DFT results

| compound | space group | system | method | remark | result |
|---|---|---|---|---|---|
| Ga at the fcc Cu Σ17(410)[001] symmetric tilt grain boundary | - | 0.79 nm² per solute atom | RPBE | only its sign in r2SCAN was checked against measurements | change in ideal work of separation per segregant atom, Rice-Wang thermodynamic model, segregant remaining at its as-fractured site (negative if embrittling) -0.21 eV |
| monoclinic HfO₂ | P2₁/c | In replacing Hf paired with Nb replacing Hf, charge -1, spin 1/2, about C1 symmetry, nucleus: Nb with 7 O at 1.94 to 2.27 Å, part of the defect and with the most spin | HSE06 hybrid DFT | transition-metal guests' couplings missed their lab check; much of the isotropic part may be the PAW potential's error; the PAW potential put a test molecule's isotropic part far off; the orbital term is left out, and may be large | principal component of A(⁹³Nb) with the smallest absolute value -30.1 MHz; principal component of A(⁹³Nb) with the second-largest absolute value -348 MHz; largest-magnitude principal value of the ⁹³Nb hyperfine tensor -380 MHz; core-polarisation (CP) term in the isotropic HFCC of niobium-93 -49.4 MHz |
| hydrogenated amorphous SiC with 42 atomic percent hydrogen (simulated as Si₄₀C₄₄H₆₀) | - | reaction Si-C + HBr → Si-Br + H-C of one molecule with one Si-C bond, single typical site, bond length 1.92 Å, first shell of target Si: 4 C, of leaving C: 2 H and 2 Si, angles to the bond at C: 103°, 109°, 120° | rev-vdW-DF2 on r2SCAN+rVV10 geometries | barely checked against measurements; the glass is a bond-switching model; other bonds change too; probably about 0.2 eV too low, to judge by coupled cluster on molecules; the highest of 2 saddles; a higher saddle may lie on the way | transition-state energy relative to the gas-phase molecule and pristine glass 3.32 eV; barrier to reaction from the molecule's energetically most favourable state beside the bond 0.29 eV |
| hexagonal La₂O₃ | - | Zr replacing La paired with a native O interstitial, charge +2, spin 1/2, about C1 symmetry, nucleus: Zr with 6 O at 2.05 to 2.33 Å, part of the defect, 2.33 Å from the atom with the most spin | PBEsol on HSE06 geometries | - | quadrupolar coupling constant of ⁹¹Zr -53.0 MHz; Voronoi atomic spin population ρ -0.008 electrons |
| polar orthorhombic (Pca21) ZrO2 with Ge on 3.12% of the cation sites and Ce on 3.12% of the cation sites | - | stress-free, one quasi-random Zr30GeCeO64 cell | r2SCAN+rVV10 | - | mean Ge charge state from Bader partitioning, positive for electron loss 2.50 e; mean Zr charge state from Bader partitioning, positive for electron loss 2.69 e; mean Ce charge state from Bader partitioning, positive for electron loss 2.41 e; mean O charge state from Bader partitioning, positive for electron loss -1.34 e |
| CdTe (space group F-43m) doped with 9.0×10²⁰ cm⁻³ Li occupying 6.25% of the Cd sublattice | - | regular array of uncharged dopant atoms, r2SCAN+rVV10-optimized cell of the undoped host, spin-orbit effects omitted | HSE06 on r2SCAN geometries | not checked against measurements | rigid-band E_V − E_F of the undoped host at the same hole density 0.206 eV; rigid-band density of states at the Fermi level of the undoped host at the same hole concentration 6.9e+21 per eV per cm³ |
| diffusion of the pair of substitutional Cu and a vacancy on Si sites along the (011) twin boundary in MnP-type NiSi | - | - | RPBE | not checked against measurements | [011̄] migration barrier 1.27 eV |
| rhombohedral BaTiO₃ | - | Y replacing Ti, growth conditions chosen to minimise the dopant's formation energy, chemical potentials of -8.17 eV (Y) and -8.9 eV (Ti) referenced to the elements | r2SCAN with HSE06 band edges | not checked against measurements | ΔE_f(q = +1) with the Fermi energy at the VBM 1.03 eV; ΔE_f(q = -1) with the Fermi energy at the VBM 2.05 eV; formation energy (E_F = E_g/2) 0.07 eV |